Computed values

We ran r2SCAN+rVV10 on InGaZnO4 (amorphous, initially bare) after 2-for-1 substitution of Br for O at 6.0 O sites per square nanometer (1.16 nm² surface cell) (remark: a rebuilt layer, which a real surface needn't reach; one patch of a glass that a learned potential made) and found that its mean q_Bader(Zn) before modification, lifted surface Zn bonded to 2 added Br atoms is 1.28 e, its average Bader charge after modification on lifted surface Zn bonded to 2 added Br is 1.21 e, its average length of the intact Zn–O back bonds before surface modification (lifted surface Zn bonded to 2 added Br) is 1.825 angstrom and its average length of the intact Zn–O back bonds after surface modification (lifted surface Zn bonded to 2 added Br) is 1.937 angstrom.

When atomic hydrogen adsorbed on molybdenum (110) with hydrogen preadsorbed at 9.1 atoms/nm² (surface cell area 1.75 nm²) is calculated with rev-vdW-DF2, the total net Bader charge summed over the adsorbate atoms is -0.44 e, the adsorbate-induced work function change is 0.01 eV and the highest adsorbate normal-mode frequency (harmonic approximation) is 1247 cm-1.

When *SiHOC(CF3)(CHC(CF3)(O)) dissociation to *hfac + *SiH on Ir(211) (hfac: hexafluoroacetylacetonate) is calculated with rev-vdW-DF2, the dTS(O-Si), breaking bond is 2.00 angstrom, the TS imaginary mode frequency with a frozen slab (absolute value) is 174 cm-1, the Q_ads^TS (Bader, net) is -0.08 e and the ZPE correction to the forward barrier is -0.02 eV.

We ran HSE06 on r2SCAN+rVV10 geometries on In/Sb-substituted TiO2 with the α-PbO2 crystal structure (4 Ti-site In and 4 Ti-site Sb per 8 f.u.) (most stable ordering identified (P2/c), optimized at zero stress) (remark: not checked against measurements; the α-PbO2-type cell's phonons weren't tested) and found that its computed VBM–CBM gap is 3.02 eV.

When the ligand transfer F* + Sn(acac)2 → acac* + SnF(acac), which hands acac to a top Hf atom (originally bonded to 5 F and 3 O) on F-terminated m-HfO2(-111) (18.3 F nm⁻²) (1.31 nm² surface cell) is calculated with rev-vdW-DF2//r2SCAN+rVV10 (remark: not checked against measurements; the starting site has a lower form; the surface is metastable, as it has a lower form), the adsorption energy before reaction (negative if bound) is -0.64 eV, the reaction energy from the separated reactants to the separated products is -0.59 eV, the energy of the adsorbed product state with respect to the separated reactants is -1.89 eV and the product desorption energy is 1.30 eV.

When an O atom (neighbours Ga at 1.82 Å (which has 4 O), Zn at 1.92 Å (4 O), Zn at 1.97 Å (4 O); 2.42 Å from the defect) at interstitial H (charge 0; as H on metal; nearest metals Zn at 1.8 Å, Zn at 1.9 Å, Zn at 2.2 Å, Zn at 2.6 Å and Zn at 2.8 Å) in amorphous Ga-Zn oxide (Ga:Zn = 1:1) is calculated with LAK on r2SCAN geometries (remark: a learned potential made the glass; the structure isn't a minimum in HSE06; this form is never the stable one in HSE06), the ¹⁷O Fermi contact term is -43.0 MHz, the principal ¹⁷O hyperfine coupling constant of smallest magnitude is -25.0 MHz, the intermediate-magnitude principal value of the ¹⁷O hyperfine tensor is -25.3 MHz and the largest-magnitude principal component of the oxygen-17 hyperfine interaction is -78.9 MHz.

When the bond scission of adsorbed SiHF that gives SiF* and H* on tungsten (110) is calculated with r2SCAN+rVV10//rev-vdW-DF2 (remark: the same calculation in rev-vdW-DF2 missed its lab check), the intrinsic activation energy of the surface step, from the adsorbed reactant is 0.02 eV.

We ran scalar-relativistic MP2 on the isolated neutral Xe–Pt diatomic system (energies in the center-of-mass system, collision at zero impact parameter, lowest state found) (remark: not checked against measurements) and found that its distance of closest approach r0 at E = 300 eV is 1.032 angstrom, its distance of closest approach r0 at E = 1000 eV is 0.774 angstrom and its distance of closest approach r0 at E = 3000 eV is 0.569 angstrom.

We ran optB88-vdW//r2SCAN+rVV10 on the reaction [C2H5S]* + Hf(NMe2)4 → NMe2* + [C2H5S]Hf(NMe2)3 (Hf(NMe2)4 = tetrakis(dimethylamido)hafnium) at a full inhibitor layer of ethanethiol (bound by EtSH → C2H5S* + ½ H2; 6.1 per nm²) on bare Cu(111) (1.48 nm² cell) (remark: not checked against measurements; a surface atom is drawn up, over an unknown barrier) and found that its reaction energy before product desorption, relative to the separated reactants is 0.96 eV and its reaction energy from the separated reactants to the separated products is 1.52 eV.

When the electron-induced heterolytic dissociation In(SiCl3)Cl2 → InCl2⁻ + SiCl3⁺ in the gas phase is calculated with r2SCAN-D4//ωB97X-D3(BJ) (remark: not checked against measurements), the thermochemical reaction threshold ΔE(0 K) is 7.06 eV.

When Ti3Rh5 (Pbam) (r2SCAN structure, axes c < a < b) is calculated with r2SCAN+SOC + Boltzmann transport with a constant mean free path (remark: the same calculation in r2SCAN missed its lab check), the ordinary Hall coefficient for B ∥ a and ωcτ ≪ 1 at 295 K (RH < 0 for electrons) is 5.04 ×10⁻¹⁰ m³/C, the ordinary low-field Hall coefficient RH for B ∥ b at 295 K (negative for electrons) is 0.209 ×10⁻¹⁰ m³/C, the weak-field ordinary Hall constant at 295 K for a c-axis field (positive if hole-like) is 4.54 ×10⁻¹⁰ m³/C and the direction-averaged initial slope dρ_H/dB of the ordinary Hall resistivity at 295 K (negative if electron-like) is 3.26 ×10⁻¹⁰ m³/C.

When the isolated neutral Ba–Re diatomic system (lowest-energy electronic solution found, vs. two non-interacting atoms) is calculated with scalar-relativistic ωB97M-V (remark: not checked against measurements; lacks spin-orbit coupling, which matters here), the interatomic potential at 1.2 Å is 132.5 eV, the interatomic potential at 1.3 Å is 85.57 eV, the interatomic potential at 1.4 Å is 55.02 eV, the interatomic potential at 1.5 Å is 34.87 eV, the interatomic potential at 1.6 Å is 21.79 eV and the interatomic potential at 1.8 Å is 8.027 eV.

When BaTiO3 with the perovskite structure ((111) film at +2% biaxial strain, space group Cm, pseudocubic axes a ≤ b ≤ c, single domain at 0 K and fixed strain) is calculated with GGA-PBEsol (remark: the same calculation in r2SCAN+rVV10 missed its lab check; the cell is polar, so this may be a frozen ferroelectric's response), the ⟨εs⟩ is 37.5, the static relative permittivity along the film normal is 38.1, the εa(0) is 37.3, the εb(0) is 37.6 and the static permittivity parallel to the c axis is 37.6.

When a C atom (bonded to H and 2 C) of intact adsorbed aniline on β-Si3N4 (0001) surface without adsorbates (0.67 nm⁻² coverage) is calculated with r2SCAN ΔSCF on r2SCAN+rVV10 geometries (remark: its lab check passed, but had no case like this; the surface is metastable, as it has a lower form), the carbon 1s ionisation energy referred to the adsorbate-free surface's vacuum level after calibration against a single measured line is 290.57 eV.

We ran HSE on an interstitial iron atom in α-quartz SiO2 (charge +2, spin 2, about C1 symmetry, nucleus: O with 2 Si at 1.67 Å and 1 Fe at 2.01 Å, 2.01 Å from the atom with the most spin, mean of 2 alike) and found that its ¹⁷O principal hyperfine coupling constant (smallest in magnitude) is -4.16 MHz, its intermediate-magnitude principal value of the ¹⁷O hyperfine tensor is -6.28 MHz, its ¹⁷O HFC principal value Aii (greatest in magnitude) is -9.99 MHz and its core contribution to the ¹⁷O Fermi contact term is 1.48 MHz.

We ran GGA-PBEsol on randomly placed Al atoms on Os sites in OsAl (Pm-3m) (6.1 per 100 lattice sites, or 12% of the Os sites) and found that its d_min(Os–Os) is 2.86 angstrom, its smallest separation between any osmium atom and its nearest aluminum neighbour is 2.45 angstrom and its d_min(Al–Al) is 2.56 angstrom.

We ran HSE06 on r2SCAN geometries on SnO2 (P42/mnm) with Sb on 4.17% of the Sn sites (1.1×10²¹ cm⁻³) (periodic array of neutral dopants, at the undoped r2SCAN lattice, no spin-orbit coupling) (remark: not checked against measurements; the Fermi level is uncertain) and found that its Fermi energy EF above the conduction-band minimum (CBM) is 1.350 eV.

When the isolated neutral Se–Sr diatomic system (lowest-energy electronic solution found, vs. two non-interacting atoms) is calculated with scalar-relativistic ωB97M-V (remark: not checked against measurements), the interatomic potential at 0.3 Å is 8259.9 eV, the interatomic potential at 0.35 Å is 5588.1 eV, the interatomic potential at 0.4 Å is 3872.5 eV, the interatomic potential at 0.45 Å is 2772.9 eV, the interatomic potential at 0.5 Å is 2058.9 eV and the interatomic potential at 0.6 Å is 1127.8 eV.

When CH3CCC(CH3)O adsorbed on CsCl-type RuSi(110) with Ru/Si termination is calculated with detailed balance with unit sticking on rev-vdW-DF2 (remark: this method missed its lab check on binding energies), the log10(k_des/s⁻¹) at 200 °C is -6.6, the log10(k_des/s⁻¹) at 300 °C is -1.9 and the log10(k_des/s⁻¹) at 400 °C is 1.4.

When a substitutional H on an O site in amorphous gallium zinc oxide (Ga/Zn = 1/2) (Ga–H configuration (1.54 Å), 2.68 Å between H and the closest O, charge state q = -1) is calculated with r²SCAN (remark: a learned potential made the glass; this method's wavenumbers just missed their lab check), the highest harmonic wavenumber of H is 2015 cm-1 and the net Bader charge of H is -0.42 e.

We ran LAK + defect scattering theory on substitutional aluminum on the niobium site in hexagonal NbSi2 (P6_222) (remark: not checked against measurements) and found that its average residual resistivity per at.% over crystal directions, dilute limit is 63.1 μΩ cm per at.%.

We ran B2GP-PLYP-D3(BJ)//ωB97X-D3(BJ) on the gas-phase dissociative ionization e⁻ + RhF(CO)3 → Rh(CO)3⁺ + F + 2 e⁻ (remark: not checked against measurements) and found that its thermochemical reaction threshold ΔE(0 K) is 11.81 eV.

We ran r²SCAN on cleavage along a (111) plane decorated with H interstitials in cubic Si (Fd-3m) (Γ_H = 7.8 nm⁻² (1 per primitive 2D cell), cell charge q = 0, cleaved between atomic planes spaced by 2.36 Å) (remark: the guests' form in the crystal is probably only metastable) and found that its rigid decohesion energy at an opening of 2.2 Å is 0.509 J/m^2 and its rigid separation energy in the large-separation limit is 0.530 J/m^2.

We ran r²SCAN on oxygen vacancy (V_O) close to the interface between amorphous Al2O3 and amorphous InGaZnO4 (layer: amorphous Al2O3, distance from interface 2: 1.4 Å, bonded atoms: 3 Al, Fermi level: VBM of a-InGaZnO4, reference: O2 molecules) (remark: one site in one model; not checked against measurements) and found that its formation energy of the +1 charge state is 5.15 eV and its formation energy of the 0 charge state is 6.88 eV.

We ran transition-state theory with Eckart tunneling on PBE0-D3(BJ)//ωB97X-D3(BJ) on the silyl-transfer reaction Hf(CH3O)4 + SiH4 → Hf(CH3O)3(SiH3) + CH3OH in the gas phase (remark: not checked against measurements) and found that its log10(k∞/cm³ molecule⁻¹ s⁻¹) at 100 °C is -31.0, its log10(k∞/cm³ molecule⁻¹ s⁻¹) at 200 °C is -26.9, its log10(k∞/cm³ molecule⁻¹ s⁻¹) at 300 °C is -24.2 and its log10(k∞/cm³ molecule⁻¹ s⁻¹) at 400 °C is -22.3.

When a Ga atom (bonded to 5 O; 3.88 Å from the defect) at an O vacancy (charge +2; the missing O was bonded to 3 Ga; nearest metals Ga at 2.2 Å, Ga at 2.3 Å, Ga at 2.7 Å, Ga at 3.3 Å and Ga at 3.8 Å) in am-Ga2O3 is calculated with HSE06 on r2SCAN geometries (remark: such values missed their lab check; a learned potential made the glass), the ⁷¹Ga quadrupolar coupling constant C_Q is 19.1 MHz.

When substitutional iron on the indium site in cubic In2O3 (charge +1, spin 2, on the In site with 6 O at a mean 2.19 Å, about C2 symmetry, nucleus: Fe with 6 O at 1.87 to 2.15 Å, part of the defect and with the most spin) is calculated with DD-PBE0 on HSE06 geometries (remark: transition-metal guests' couplings missed their lab check; the orbital term is left out, and may be large), the ⁵⁷Fe isotropic HFC constant is -14.8 MHz and the iron-57 axial hyperfine constant (A∥ − A_iso)/2 is 2.59 MHz.

When an a-SiO2 film with Ru(0001) top and bottom electrodes and 1.1 × 10¹⁴ extra O atoms/cm² (at interface 1) is calculated with r²SCAN (remark: one small model of the interface), the electrode/dielectric interfacial bond density, Ru (electrode) to O (oxide) is 3.2 per nm² and the mean interfacial bond length d(Ru-O), electrode to oxide is 2.11 angstrom.

When Ca-doped polar orthorhombic HfO2 (Pca2₁) with Ca on 3.12% of cation sites and charge-compensating vacancies on 1.56% of O sites ((111) layer, +3% biaxial strain, one quasi-random Hf31CaO63 structure, lowest polarization-inversion path found with no constraint on the path, 32 formula units) is calculated with r2SCAN+rVV10, the average volume per cation in the transition-state structure is 33.98 Å^3 and the computed VBM–CBM gap (at the transition state) is 4.52 eV.

We ran HSE06 ΔSCF on r2SCAN+rVV10 geometries on a C atom (in CH3; bonded to 3 H, and to Al of the surface) of reacted SiMe3(NMe2) (split into C4H12NSi (on Al and N) and CH3 (on Al)) on bare, unpassivated (10-10) AlN (1.08 nm⁻² coverage) (remark: not checked against measurements; other products may be lower) and found that its binding-energy offset of the C 1s XPS peak from that of C bonded to 3 H and one Si in gas-phase N-(trimethylsilyl)dimethylamine is -1.69 eV.

We ran optB88-vdW//rev-vdW-DF2 on the reaction Ir(PF3)4* → Ir(PF3)3* + PF3* on Si-terminated IrSi(011) (axes b < a < c) (remark: this method puts whole depositions too far uphill) and found that its reaction energy relative to isolated adsorbed species, without coadsorbate interactions is -1.63 eV.

When AlMe2Cl adsorbed on hydroxylated MgO(111), with 13.1 bridging OH per nm² (associative (non-dissociative) adsorption at 1.09 nm⁻²) is calculated with r2SCAN+rVV10, the shortest bond from adsorbate Al to surface O is 1.86 angstrom, the O-H(surf)···Cl hydrogen bond length (shortest, H···Cl) is 2.38 angstrom, the largest change in Al-Cl bond length on adsorption is 0.118 angstrom and the largest change in Al-C bond length on adsorption is 0.041 angstrom.